First-principles data

formula & symmetry & system & theory & remark & result & lab value \\
\hline
InGaAsSb & P3m1, trigonal & - & PBE & - & volume 30 Å³ per atom & - \\
scheelite-type PbWO4 & I4_1/a, tetragonal & (001) slab, 8.7 Å film & LDA & - & surface energy 0.5 J/m² & - \\
δ-MoN & P6_3mc, hexagonal & - & r2SCAN & - & lattice constant a 5.735 Å; lattice constant c 5.642 Å & a = 5.725, c = 5.608 Å (hexagonal, N superlattice) \\
SrPbNb2O6 & P4/mmm, tetragonal & substitutional Bi impurity at the Pb site (Bi_{Pb}), 1 in 4 & RPBE & doubtful: it includes the strain energy of another functional's geometry & substitution energy 2.1 eV & - \\
Ta2O5 & Cmmm & W substituting for Ta, 1 in 8 & vdW-DF2 & - & calculated widest gap near the Fermi level 1.917 eV; calculated gap between filled and empty levels 0.000 eV & Ta2O5 (phase not stated): band gap = 4.0 eV (n-type) \\
löllingite (FeAs2) & - & - & HSE06 & - & calculated smallest direct gap 1.612 eV & - \\
MgZn3Te4 & Pmm2 & Sb substituting for Zn (site 2 of 2), 1 in 12 & PBEsol & - & substitution energy 2.6 eV & - \\
AgCu3O2 & - & film, in (0001) orientation,, about 12 Å thick (on the ordered crystal's own axes) & HSEsol & - & electron affinity 4.3 eV & - \\